Computed values

| Crystal | Symmetry | Method | Result |
|---|---|---|---|
| KTlB2Br8 | R-3 | r2SCAN+rVV10 | electrons per atom (filled shells, Br 4p) 5.2; band centre from the valence band top (filled shells, Br 4p) -1.61 eV |
| BiSb2Se4 | Cmcm | r2SCAN+rVV10 | permittivity at 633 nm (ε1) 6.9; permittivity at 633 nm (ε2) 28 |
| LaPd5P | P4/mmm | DFT-r2SCAN | resistivity times mean free path along worst axis 24.7 ×10⁻¹⁶ Ω m² |
| Sr4Nb2O9 | P6_3/m | DFT-r2SCAN | mean Bader basin volume (Sr) 17.5 Å³; mean Bader basin volume (Nb) 9.3 Å³; mean Bader basin volume (O) 16.3 Å³ |
| SrCoAgP | P4/nmm | DFT-r2SCAN | nearest neighbours (Co–P) 2.21 Å; nearest neighbours (Ag–Ag) 2.70 Å; nearest neighbours (Sr–P) 3.13 Å |
| LaPt4In6 | I-42m | DFT-r2SCAN | mean Bader charge (La) 1.59 e; mean Bader charge (Pt) -1.21 e; mean Bader charge (In) 0.54 e |
| RaSrMnWO6 | F-43m | r2SCAN+U | mean electron mass 1.70 electron masses |
| green phase BaY2CuO5 | - | r2SCAN + spin-orbit coupling | orbital moments (spins along b, Cu) 0.024 μB; orbital moments (spins along a, Cu) 0.034 μB |
| Rb3Nb2Br9 | P6_3/mmc | r2SCAN+rVV10 shifted to the HSE06 gap | calculated onset above band gap 0.05 eV; onset of direct absorption at 10 per μm 1.30 eV; direct absorption at 589 nm 2.0 per μm; efficiency of an ideal solar cell 0.5 μm thick by direct absorption 26.1 % |
| CsNaZn3O4 | Cm | DFT-r2SCAN | mean electron mass 0.31 electron masses |
| BaAg2SiTeSe3 | P1 | r2SCAN+rVV10 | mean electron mass 0.45 electron masses |
| TlMnVBr6 | C2 | r2SCAN+U+rVV10 | net moment 0.78 μB per atom |
| YIr2Ga2 | I4/mmm | DFT-r2SCAN | energy of formation -0.72 eV per atom |
| Y2Ag3 | Fdd2 | DFT-r2SCAN | electrons per atom (filled shells, Y 4d) 2.1; band centre from the Fermi level (filled shells, Y 4d) -1.89 eV; electrons per atom (filled shells, Ag 4d) 9.8; band centre from the Fermi level (filled shells, Ag 4d) -5.23 eV |
| YbAuSn | Imm2 | DFT-r2SCAN | interband ε2 (0.5 eV) 29; interband ε2 (0.75 eV) 53; interband ε2 (1 eV) 25; interband ε2 (1.25 eV) 28; interband ε2 (1.5 eV) 31; interband ε2 (2 eV) 20 |
| FeRh7 | Fm-3m | DFT-r2SCAN | reflectance (450 nm) 76 %; reflectance (550 nm) 80 %; reflectance (633 nm) 80 %; reflectance (650 nm) 80 % |